First-principles data

crystal & symmetry & case & theory & remark & result \\
\hline
spinel magnesium orthogermanate & - & - & r2SCAN+D3(BJ) & - & average electron effective mass 0.35 m_0 \\
NaBrF$_{2}$ & R-3m & under biaxial strain of -2.4% in the (0001) plane & hybrid DFT (HSE06) & - & V/N 18 Å³/atom \\
4H-germanium carbide & P6$_{3}$mc & -4.5% strain along the [0001] axis, no transverse cell relaxation & r2SCAN+D3(BJ)-ATM & - & average electron effective mass 0.33 m_0 \\
NbW$_{2}$S$_{3}$Te$_{3}$ & Cm & under biaxial strain of +2.4% in the (100) plane & r2SCAN+D3(BJ) & - & near-Fermi-level density of states (DOS, window half-width ≈ 0.2 eV) 0.346 states/eV per atom; E(ε) − E(0) 7.059 meV per atom; avg. in-plane stress (+ = tension) 1.984 GPa \\
SnAu$_{2}$SbBi$_{2}$ & Cm & - & DFT (PBEsol) & - & lattice parameter a 7.965 angstrom; lattice constant b 4.626 angstrom; cell parameter along the c axis 9.203 angstrom; crystal density 10.85 g cm⁻³; average distance from each atom to its closest neighbor 2.852 angstrom; β (conventional cell) 108.2 deg \\
Zn$_{3}$CdGe$_{4}$As$_{6}$Sb$_{2}$ & P1 & - & DFT (r2SCAN) & doubtful: the gap is so narrow that the bands may be inverted & average electron effective mass 0.02 m_0 \\
AgHg2AlS4 & I-42m & - & hybrid DFT (HSE06) & - & computed E$_{g}$^dir 1.601 eV \\
Cd3MnTe4 & R3m & - & AM05 & - & net magnetization 0.6 μB/atom \\
Ga3Al2P4Sb & Imm2 & - & GFN1-xTB (tight binding) & - & V/N 23 Å³/atom \\
Sn2Ge5Se7 & R-3m & +3% biaxial strain in the (0001) plane, other dimensions held & MACE-MPA-0 (machine-learned potential) & - & E(ε) − E(0) 15.74 meV per atom; avg. in-plane stress (+ = tension) 3.297 GPa \\
Ag6Au2In & Immm & on the lattice of Cu2Ag6In & DFT (PBEsol) & - & near-Fermi-level density of states (DOS, window half-width ≈ 0.2 eV) 0.279 states/eV per atom \\
KNaCu$_{2}$S$_{2}$ & Pnnm & - & DFT (r2SCAN) & - & V/N 20 Å³/atom \\
Cs$_{3}$TaSeTe$_{3}$ & R3m & - & DFT (PBEsol) & - & crystal density 4.819 g cm⁻³; average distance from each atom to its closest neighbor 2.867 angstrom; lattice parameter a 12.88 angstrom; cell parameter along the c axis 7.489 angstrom; mean distance between the cesium site and the 5 closest atoms 3.737 angstrom \\
Mg$_{4}$Sn$_{3}$S$_{7}$ & Imm2 & - & rev-vdW-DF2 & doubtful: it includes the strain energy of another functional's geometry & formation enthalpy -1.1 eV atom⁻¹ \\
SiGeO4 & I-4 & - & optPBE-vdW & - & optical transition energy (median) 11.57 eV \\
Fe$_{3}$Co & Immm & - & BEEF-vdW & - & near-Fermi-level density of states (DOS, window half-width ≈ 0.2 eV) 0.468 states/eV per atom; average Fermi velocity 4.709 10⁵ m/s; spin polarization near the Fermi level -30.51 %; largest local magnetic moment (spin contribution) 2.646 μB \\
iron antimonate & I4$_{1}$md & ferromagnetic (001) sheets with alternating magnetization & DFT (PBEsol) & - & V/N 11 Å³/atom \\
cadmium metaborate & I4/m & -3.6% strain applied along the [001] axis & LDA (VWN) & - & computed VBM–CBM gap 2.4 eV \\
BaVO3 & Pm-3m & +1.5% uniaxial strain along [111] & DFT (PBEsol) & doubtful & net magnetization 0.1 μB/atom \\
Mn$_{2}$Co$_{3}$NiAu$_{2}$N & Fmm2 & - & DFT (PBEsol) & - & net magnetization 1.1 μB/atom \\
CaCu$_{4}$P$_{2}$ & P4$_{2}$/mnm & - & DFT (PBEsol) & - & V/N 14 Å³/atom \\
C$_{18}$H$_{12}$N$_{6}$NiS$_{4}$ & P-1 & under an applied pressure of 2 GPa & rVV10 & without LO-TO splitting & highest-frequency Γ mode without LO–TO splitting 3274 cm-1 \\
K$_{2}$Cu & P6/mmm & - & DFT (LDA) & without LO-TO splitting & highest-frequency Γ mode without LO–TO splitting 146 cm-1 \\
ordered PbSe$_{0.5}$Te$_{0.5}$ & Imma & - & GFN1-xTB (tight binding) & - & energy relative to the P4/mmm ordering -27.39 meV per atom \\